PBE run on AuCuSn2 (space group P-3m1), (10-10) facet, 14.9 Å film finished: surface energy = 0.61 J/m2
PET-OMat-S (machine-learned potential) run on MgAg (space group R-3m), (11-20) facet, 6.0 Å film finished: surface energy = 0.75 J/m2
BLYP run on Ru2Rh (space group C2/m), (001) surface, 18.4 Å film (remark: doubtful: it includes the strain energy of another functional's geometry) finished: surface energy = 1.81 J/m2
r2SCAN run on In2Ga3As4Sb (space group R3m), (11-20) facet, 4.2 Å film finished: surface energy = 0.46 J/m2
LDA run on Co2Sb (space group P4/nmm), (100) facet, 7.4 Å film (remark: doubtful: it includes the strain energy of another functional's geometry) finished: surface energy = 1.94 J/m2
SevenNet-0 (machine-learned potential) run on Mg3Zn2O5 (space group C2/m), (100) surface, 13.1 Å film finished: surface energy = 2.23 J/m2
PET-MAD-S 1.6 (machine-learned potential) run on HfZrTiN3 (space group Imm2), (010) facet, 6.7 Å film finished: surface energy = 1.42 J/m2
PBEsol run on HfZrRu2Sb2 (space group R3m), (11-20) surface, 6.6 Å film (remark: doubtful: the cell's symmetry or starting geometry may have kept it from a lower structure) finished: surface energy = 1.63 J/m2
PET-OMat-S (machine-learned potential) run on TaNbP2 (space group Cm), (010) surface, 6.7 Å film finished: surface energy = 2.58 J/m2
SevenNet-0 (machine-learned potential) run on Al2CTe (space group R3m), (11-20) facet, 5.5 Å film finished: surface energy = 0.56 J/m2
PW91 run on HgGeSe2 (space group Pmn21), (100) facet, 5.9 Å film (remark: doubtful: it includes the strain energy of another functional's geometry) finished: surface energy = 0.30 J/m2
PBE run on FeB-type TiSi, (001) facet, 9.9 Å film finished: surface energy = 2.44 J/m2
PBEsol run on GaAlN2 (space group P3m1), (11-20) facet, 9.4 Å film finished: surface energy = 2.15 J/m2
LDA run on NiAs-type TiAs (space group P63/mmc), (11-20) surface, 5.4 Å film (remark: doubtful: it includes the strain energy of another functional's geometry) finished: surface energy = 1.84 J/m2
MACE-MPA-0 (machine-learned potential) run on rocksalt CsBr (space group Fm-3m), (001) facet, 14.4 Å film finished: surface energy = 0.09 J/m2
rigid-ion Morse (force field) run on MgZr2O5 (space group Cmcm), (001) facet, 15.6 Å film finished: surface energy = 2.53 J/m2